First-principles data

- SnSi₄ [#5]: r2SCAN meta-GGA (remark: doubtful: it includes the strain energy of another functional's geometry) formation enthalpy 0.09 eV/atom
- FeCo₆ [#166]: MACE-MPA-0 (machine-learned potential) formation enthalpy 0.04 eV/atom
- Cu2Sb2Se5 [P-3m1]: PBE+D3(BJ) formation enthalpy -0.14 eV/atom
- PbCdSSe [#156]: rVV10 (remark: doubtful: it includes the strain energy of another functional's geometry) formation enthalpy -0.54 eV/atom